Computed values

an O vacancy with added N near the interface of amorphous Al2O3 on bixbyite In2O3(001), 7.3 Å into the bixbyite In2O3 from interface 1 by r2SCAN (remark: one site in one model; a lower electronic state wasn't relaxed; the defect moves or rebonds away from this site; an unsure charge correction; not checked against measurements) -> binding energy relative to an isolated N atom (positive when bound) with the Fermi level at the valence band maximum of bixbyite In2O3 2.96 eV
O vacancy with added N near the amorphous HfO2/amorphous SiO2 interface, 2.0 Å from interface 1 on the amorphous HfO2 side by r2SCAN (remark: one site in one model; not checked against measurements) -> E_bind of N (isolated-atom reference, positive = stable against loss of the atom), same charge 0 with and without the atom 6.29 eV, E_bind of N (isolated-atom reference, positive = stable against loss of the atom), same charge -1 with and without the atom 9.59 eV, binding energy of N relative to a free N atom (positive if bound), Fermi level at the CBM of amorphous HfO2 9.15 eV